DFT results

Task: estimate the DFT-r2SCAN result for hydrogen–vacancy complex (one H in V_O) in low-density amorphous InGaZnO4 with ρ = 5.53 g/cm³ (q = -1, H–Ga = 1.54 Å, nearest O at 2.86 Å from H) (remark: a learned potential made the glass; this method's wavenumbers just missed their lab check).
Answer: wavenumber of the stiffest harmonic H mode 1973 cm^-1 and Bader charge of the hydrogen atom -0.37 e

Q: What does DFT-r2SCAN give for an O vacancy occupied by a single H atom in amorphous In-Ga-Zn-O (In:Ga:Zn = 1:3:2) (net charge +1, bond lengths: H-Ga 1.62 Å, H-Zn 2.16/2.18 Å, closest H-O contact: 2.56 Å) (remark: a learned potential made the glass; this method's wavenumbers just missed their lab check)?
A: The wavenumber of the stiffest harmonic H mode is 1656 cm^-1 and the Bader charge of the hydrogen atom is -0.47 e.

Q: What does DFT-r2SCAN give for an O vacancy capturing one H in amorphous In-Ga-O (In:Ga = 3:1) (total charge -1, r(H–Ga) = 1.67 Å, r(H–In) = 1.97 Å, r(H···O) = 2.71 Å to the nearest O) (remark: a learned potential made the glass; this method's wavenumbers just missed their lab check)?
A: The wavenumber of the stiffest harmonic H mode is 1620 cm^-1 and the Bader charge of the hydrogen atom is -0.49 e.

Task: estimate the DFT-r2SCAN result for H interstitial in amorphous In-Ga-Zn-O (In:Ga:Zn = 3:1:1) (total charge -1, r(H–Zn) = 1.63 Å, r(H–Ga) = 1.79 Å, r(H···O) = 2.47 Å to the nearest O) (remark: a learned potential made the glass; this method's wavenumbers just missed their lab check).
Answer: wavenumber of the stiffest harmonic H mode 1568 cm^-1 and Bader charge of the hydrogen atom -0.44 e

Q: What does DFT-r2SCAN give for H interstitial in amorphous In-Ga-Sn-O (In:Ga:Sn = 4:1:1) (total charge -1, r(H–Sn) = 1.72 Å, r(H–In) = 2.33 Å, r(H···O) = 2.43 Å to the nearest O) (remark: a learned potential made the glass; this method's wavenumbers just missed their lab check)?
A: The wavenumber of the stiffest harmonic H mode is 1859 cm^-1 and the Bader charge of the hydrogen atom is -0.37 e.

Task: estimate the DFT-r2SCAN result for H interstitial in amorphous In-Ga-Zn-O (In:Ga:Zn = 1:1:4) (q = -1, H–Ga = 1.56 Å, nearest O at 2.61 Å from H) (remark: a learned potential made the glass; this method's wavenumbers just missed their lab check).
Answer: wavenumber of the stiffest harmonic H mode 1910 cm^-1 and Bader charge of the hydrogen atom -0.39 e

Q: What does DFT-r2SCAN give for hydrogen interstitial defect in a-In-Ga-O, In/Ga = 2/1 (charge state -1, H bonded to two In atoms (1.91 and 1.93 Å), closest O 2.54 Å away from H) (remark: a learned potential made the glass; this method's wavenumbers just missed their lab check)?
A: The wavenumber of the stiffest harmonic H mode is 1340 cm^-1 and the Bader charge of the hydrogen atom is -0.46 e.

Q: What does DFT-r2SCAN give for H interstitial in amorphous In-Ga-Zn-O (In:Ga:Zn = 4:1:1) (total charge -1, r(H–Ga) = 1.64 Å, r(H–In) = 1.98 Å, r(H···O) = 2.52 Å to the nearest O) (remark: a learned potential made the glass; this method's wavenumbers just missed their lab check)?
A: The wavenumber of the stiffest harmonic H mode is 1720 cm^-1 and the Bader charge of the hydrogen atom is -0.48 e.

Q: What does DFT-r2SCAN give for H interstitial in amorphous In-Ga-Zn-O (In:Ga:Zn = 2:2:1) (charge state -1, H bonded to two In atoms (1.94 and 1.95 Å), closest O 2.55 Å away from H) (remark: a learned potential made the glass; this method's wavenumbers just missed their lab check)?
A: The wavenumber of the stiffest harmonic H mode is 1260 cm^-1 and the Bader charge of the hydrogen atom is -0.47 e.

Task: estimate the DFT-r2SCAN result for H at an interstitial site in a-Ga2O3 (q = -1, H–Ga = 1.57 Å, nearest O at 2.47 Å from H) (remark: a learned potential made the glass; this method's wavenumbers just missed their lab check).
Answer: wavenumber of the stiffest harmonic H mode 1850 cm^-1 and Bader charge of the hydrogen atom -0.43 e

Task: estimate the DFT-r2SCAN result for an O vacancy capturing one H in amorphous In-Zn-O (In:Zn = 5:1) (charge state +1, H bonded to two In atoms (1.90 and 1.91 Å), closest O 2.42 Å away from H) (remark: a learned potential made the glass; this method's wavenumbers just missed their lab check).
Answer: wavenumber of the stiffest harmonic H mode 1330 cm^-1 and Bader charge of the hydrogen atom -0.44 e

Task: estimate the DFT-r2SCAN result for an O vacancy occupied by a single H atom in amorphous In-Ga-Zn-O (In:Ga:Zn = 3:2:1) (total charge -1, r(H–Zn) = 1.69 Å, r(H–Ga) = 1.77 Å, r(H···O) = 2.34 Å to the nearest O) (remark: a learned potential made the glass; this method's wavenumbers just missed their lab check).
Answer: wavenumber of the stiffest harmonic H mode 1605 cm^-1 and Bader charge of the hydrogen atom -0.51 e

Q: What does DFT-r2SCAN give for an O vacancy occupied by a single H atom in amorphous In-Ga-Zn-O (In:Ga:Zn = 3:1:2) (total charge -1, r(H–Zn) = 1.67 Å, r(H–In) = 1.87 Å, r(H···O) = 2.31 Å to the nearest O) (remark: a learned potential made the glass; this method's wavenumbers just missed their lab check)?
A: The wavenumber of the stiffest harmonic H mode is 1652 cm^-1 and the Bader charge of the hydrogen atom is -0.44 e.

Q: What does DFT-r2SCAN give for interstitial H in amorphous In-Ga oxide (In:Ga = 1:5) (charge -1, with H bonded to Ga at 1.56 Å, Ga at 2.03 Å, and 2.32 Å from the nearest O) (remark: a learned potential made the glass; this method's wavenumbers just missed their lab check)?
A: The wavenumber of the stiffest harmonic H mode is 1900 cm^-1 and the Bader charge of the hydrogen atom is -0.43 e.

Q: What does DFT-r2SCAN give for hydrogen interstitial defect in a-Ga-Zn-O, Ga/Zn = 2/1 (total charge -1, r(H–Ga) = 1.64 Å, r(H–Zn) = 1.82 Å, r(H···O) = 2.72 Å to the nearest O) (remark: a learned potential made the glass; this method's wavenumbers just missed their lab check)?
A: The wavenumber of the stiffest harmonic H mode is 1633 cm^-1 and the Bader charge of the hydrogen atom is -0.45 e.

Q: What does DFT-r2SCAN give for an O vacancy holding one H in amorphous Ga-Zn oxide (Ga:Zn = 5:1) (charge -1, with H bonded to Ga at 1.54 Å, and 2.28 Å from the nearest O) (remark: a learned potential made the glass; this method's wavenumbers just missed their lab check)?
A: The wavenumber of the stiffest harmonic H mode is 2019 cm^-1 and the Bader charge of the hydrogen atom is -0.41 e.